Within r2SCAN shifted to the HSE06 gap, the francium lithium sulfide FrLi₃S₂ (C2/m) is found to have a refractive index along the b axis at 589 nm of 2.00, a RI at 589 nm (almost normal to the bc plane) of 2.01 and a refractive index (589 nm, 8° from c) of 2.04.

the barium palladium copper antimonide Ba₂Pd₄CuSb₃ (P4̄m2) was studied in r²SCAN, where its CIELAB lightness L* equals 73, its CIELAB a* equals -2, its CIELAB b* equals 12 and its CIELAB chroma equals 12.

SrRhAsO₆ (P312) was studied in r²SCAN, where its conduction-band effective mass parallel to the ab plane equals 9.2 m0.

the La-Y-Ga compound La₅YGa₆ (Cmmm) was studied in r²SCAN, where its real part of the dielectric function at 633 nm equals -5.4 and its ε″(633 nm) equals 24.

ReO2Br2 (I4/mmm) was studied in HSE06, where its largest magnitude of the magnetisation integrated over one Re-centred atomic sphere equals 0.28 μB and its largest magnitude of the magnetisation integrated over one Br-centred atomic sphere equals 0.11 μB.

Within r2SCAN shifted to the HSE06 gap, Ac2NHTe (I-4m2) is found to have a long-wavelength limit of the optical refractive index n∞ of 2.63, a high-frequency relative permittivity of 6.92, a real refractive index (589 nm) of 2.84, a long-wavelength birefringence of 0.033, a refractive-index anisotropy at 589 nm of 0.026 and a direct absorption onset at α = 1 μm⁻¹ of 1.98 eV.

the barium magnesium sulfide BaMgS₂ (P2₁/c) was studied in r2SCAN+rVV10, where its splitting of the top two valence bands equals 0.00 eV.

C₁₄H₂₀MnN₂O₁₀ (P1̄) was studied in r2SCAN+rVV10, where its elastic stiffness C45 equals 1.2 GPa, its elastic stiffness C46 equals -0.1 GPa and its elastic stiffness C56 equals 3.7 GPa.

YBS₃O₁₂ (C2/c) was studied in r²SCAN, where its cell volume per atom equals 12.4 Å³ per atom.

Na₃Mg(CO₃)₂Cl (Fd3̄) was studied in r2SCAN with spin–orbit coupling, where its SOC-induced valence-band spin splitting equals 0.00 meV, its linear spin-splitting coefficient for holes equals 0.00 eV Å, its CB spin splitting equals 0.00 meV and its spin-splitting coefficient α for conduction electrons equals 0.00 eV Å.

Within r2SCAN+rVV10, the silver scandium gallium selenide Ag₂ScGaSe₄ (I4̄) is found to have an E_hull of 101 meV per atom, an E_coh per atom of 3.85 eV/atom and a density of 5.19 g/cm3.

the potassium iron plutonium oxide K₂FePuO₆ (Fm3̄m) was studied in r2SCAN+U, where its formation enthalpy equals -2.12 eV/atom.

Within r²SCAN, the niobium rhodium phosphide NbRhP (P6̄2m) is found to have a cell volume per atom of 14.3 Å³ per atom.

Within r2SCAN with spin–orbit coupling, SrSiO₃ (strontium metasilicate) (P1̄) is found to have a SOC-induced valence-band spin splitting of 0.00 meV, a linear spin-splitting coefficient for holes of 0.00 eV Å, a CB spin splitting of 0.00 meV and a spin-splitting coefficient α for conduction electrons of 0.00 eV Å.

the niobium telluride Nb₅Te₈ (P312) was studied in r2SCAN+rVV10, where its total DOS at the Fermi energy calculated with SOC equals 0.31 per eV per atom.

the barium platinum tin boride Ba₂Pt₆SnB (R3̄m) was studied in r²SCAN, where its N_5d(EF) of Ba in states/(eV·Ba atom) equals 0.19, its N_5d(EF) of Pt in states/(eV·Pt atom) equals 0.17, its N_5s(EF) of Sn in states/(eV·Sn atom) equals 0.016, its N_5p(EF) of Sn in states/(eV·Sn atom) equals 0.25 and its N_2p(EF) of B in states/(eV·B atom) equals 0.17.

SnP₂Se₆ (R3) was studied in r2SCAN+rVV10, where its average Bader volume per Sn atom equals 17.6 Å^3, its average Bader volume per P atom equals 15.0 Å^3 and its average Bader volume per Se atom equals 31.1 Å^3.

the calcium palladium phosphide Ca₃Pd₇P₂ (Cmmm) was studied in r²SCAN, where its worst-axis ρ0λ equals 19.3 ×10⁻¹⁶ Ω m².

Within r²SCAN, the Sr-Pt-Au compound Sr₄PtAu₃ (Pmm2) is found to have an average partial charge on strontium by Bader partitioning of 1.36 e, an average partial charge on platinum by Bader partitioning of -1.55 e and an average partial charge on gold by Bader partitioning of -1.30 e.

Within r2SCAN+rVV10, C₁₄H₁₄CuN₄O₆ (P1̄) is found to have an electron effective mass along the b axis of 3.8 m0 and an effective electron mass at 2° to the a direction of 36 m0.

Within r²SCAN, the Hf-Ta-Nb compound HfTa₄Nb₂ (Ama2) is found to have a dNN(Nb–Nb) of 2.54 Å, a dNN(Ta–Ta) of 2.78 Å and a nearest-neighbour Hf–Nb distance of 2.80 Å.

Within r²SCAN, V2Cr6Mn (C2/m) is found to have a B0 of 112 GPa.

CmTc2O8 (P-3m1) was studied in r2SCAN+rVV10, where its energy of formation including the spin-orbit interaction equals -1.957 eV/atom and its total DOS at the Fermi energy calculated with SOC equals 0.52 per eV per atom.

Within r²SCAN, the zirconium cobalt copper germanide Zr₂CoCuGe₂ (P3m1) is found to have a Cu quadrupolar coupling constant CQ (absolute value) of 9.03 MHz and a highest pure quadrupole resonance frequency of copper of 4.51 MHz.